Calculated properties

Y3InS6 (R3) / DD-PBE0 / calculated energy gap: 2.99 eV
NbRu2 (I4/mmm), on the lattice of MoRu2 / HISS+SOC / calculated energy gap: 0.00 eV
In3Ga5P2As6 (R3m) / DFT-HSE06 / calculated energy gap: 0.65 eV
WFe2 (Fd-3m) / DFT-PBEsol / calculated energy gap: 0.00 eV
TiSnSe4 (C2/m), +1.2% biaxial strain in the (100) plane / OFR2 / calculated energy gap: 0.00 eV
MnCr2S4 (P-1) / DFT-HSE06 (remark: doubtful) / calculated energy gap: 2.10 eV
Sc3GaN4 (Cmmm), -1.5% biaxial strain in the (010) plane / SOGGA / calculated energy gap: 0.31 eV
BiAlO3 (R-3c) / DFT-PBEsol / calculated energy gap: 2.47 eV
MgSrPdAg (R3m) / WC / calculated energy gap: 0.00 eV
Cs3AuI2 (I4/mmm) / DFT-r2SCAN / calculated energy gap: 3.20 eV
Mg2Hg2TeSe3 (Fmm2) / DFT-PBEsol / calculated energy gap: 0.51 eV
SrAgZn2Ga (Imm2) / HISS / calculated energy gap: 0.00 eV
YGa4ScN6 (P3m1), on the lattice of YGa4AlN6 / DFT-HSE06 / calculated energy gap: 3.38 eV
SnSeTe (P6_3mc), on the lattice of TiSeTe / rVV10 / calculated energy gap: 0.00 eV
HfMoGaC (P-3m1) / DFT-HSE06 / calculated energy gap: 0.00 eV
Ti4CN2O (P2/m) / TM / calculated energy gap: 0.00 eV
Sc3S2 (R-3m) / DFT-HSE06 / calculated energy gap: 0.00 eV
Pb2SiO4 (I4/mmm) / DFT-HSE06 / calculated energy gap: 2.11 eV
ordered Mo0.75W0.25O3 (P4) / DFT-HSE06 / calculated energy gap: 1.28 eV
CsNO2 (C2) / DFT-HSE06 / calculated energy gap: 4.51 eV
MgAg2HfTe4 (I-42m) / GW (G0W0@r2SCAN) / calculated energy gap: 2.10 eV
HfV3Al2C2 (P3m1) / DFT-r2SCAN / calculated energy gap: 0.00 eV
PbNb2O6 (C2/m) / DFT-r2SCAN / calculated energy gap: 2.86 eV
Hg2Pb5S4Se3 (R3m) / BEEF-vdW / calculated energy gap: 0.55 eV